Simulation summary

## Rb2Ac2PaS6 (space group C2/m, monoclinic)
r²SCAN+rVV10 results
E$_{f}$: -2.08 eV atom⁻¹

## Cm2WN4 (space group Fddd)
r²SCAN results
E$_{f}$: -1.29 eV atom⁻¹

## ScZrF6 (space group Fm-3m)
r²SCAN results
E$_{f}$: -3.92 eV atom⁻¹

## Ag2AlSnTe4 (space group I-4)
r²SCAN+rVV10 results
E$_{f}$: -0.21 eV atom⁻¹

## Sc2VPd9 (space group P4/mmm)
r²SCAN results
E$_{f}$: -0.68 eV atom⁻¹

## C$_{10}$H$_{17}$N$_{3}$O$_{6}$ (space group P$\bar{1}$)
r²SCAN+rVV10 results
E$_{f}$: -0.26 eV atom⁻¹

## LaCuCmO4 (space group I4mm)
r²SCAN results
E$_{f}$: -2.80 eV atom⁻¹

## In$_{6}$AgLa (space group Cmmm)
r²SCAN results
E$_{f}$: -0.24 eV atom⁻¹

## IrLi$_{3}$F$_{7}$ (space group Cm)
r²SCAN results
E$_{f}$: -2.47 eV atom⁻¹

## U$_{3}$CrRb$_{2}$O$_{12}$ (space group R$\bar{3}$m)
r²SCAN+U results
E$_{f}$: -2.82 eV atom⁻¹

## SrYAgIn (space group F-43m)
r²SCAN results
E$_{f}$: -0.38 eV atom⁻¹

## Fe2NiRuP2 (space group Pmc2_1, orthorhombic)
r²SCAN results
E$_{f}$: -0.44 eV atom⁻¹

## ordered Na$_{0.5}$Li$_{0.5}$O (space group P6$_{3}$/mmc)
r²SCAN results
E$_{f}$: -1.39 eV atom⁻¹

## CuPd$_{3}$La$_{2}$Si$_{4}$ (space group P$\bar{4}$m2)
r²SCAN results
E$_{f}$: -0.84 eV atom⁻¹

## Ga$_{2}$InZr$_{5}$ (space group I4/mcm)
r²SCAN results
E$_{f}$: -0.49 eV atom⁻¹

## C4H6AgN3O5 (space group Pnma)
r²SCAN+rVV10 results
E$_{f}$: -0.40 eV atom⁻¹

## HfRbCs$_{2}$OF$_{5}$ (space group I4mm)
r²SCAN results
E$_{f}$: -3.37 eV atom⁻¹

## Au$_{5}$Ag$_{2}$Pt (space group Pbam)
r²SCAN results
E$_{f}$: -0.05 eV atom⁻¹

## Pt$_{2}$IrMg$_{3}$ (space group Cmmm)
r²SCAN results
E$_{f}$: -0.72 eV atom⁻¹

## KAcSnO4 (space group I4mm)
r²SCAN results
E$_{f}$: -2.51 eV atom⁻¹

## Y3PtSi3 (space group C2/m)
r²SCAN results
E$_{f}$: -1.06 eV atom⁻¹

## Al$_{10}$Fe$_{2}$Ce (space group Cmcm)
r²SCAN results
E$_{f}$: -0.30 eV atom⁻¹

## TlBiS$_{2}$O$_{8}$ (space group R$\bar{3}$)
r²SCAN results
E$_{f}$: -1.45 eV atom⁻¹

## MgPb$_{2}$Ba$_{3}$O$_{6}$ (space group P$\bar{3}$m1)
r²SCAN results
E$_{f}$: -2.29 eV atom⁻¹

## SnZn$_{2}$Pt$_{5}$ (space group Pbam)
r²SCAN results
E$_{f}$: -0.49 eV atom⁻¹

## MnK$_{2}$F$_{5}$ (space group C2/c)
r²SCAN+U results
E$_{f}$: -3.00 eV atom⁻¹

## AuSr$_{6}$P$_{2}$N (space group P2$_{1}$/c)
r²SCAN+rVV10 results
E$_{f}$: -0.93 eV atom⁻¹

## ZnPtPd$_{3}$ (space group C2/c)
r²SCAN results
E$_{f}$: -0.28 eV atom⁻¹

## Ga$_{2}$ZrY$_{2}$ (space group P4/mbm)
r²SCAN results
E$_{f}$: -0.55 eV atom⁻¹

## SnTiSb (space group Fddd)
r²SCAN results
E$_{f}$: -0.33 eV atom⁻¹

## BaAu2Te2S6 (space group P-1)
r²SCAN+rVV10 results
E$_{f}$: -0.40 eV atom⁻¹

## tetragonal tungsten bronze Nb$_{5}$CeK$_{2}$O$_{15}$
r²SCAN+U results
E$_{f}$: -3.09 eV atom⁻¹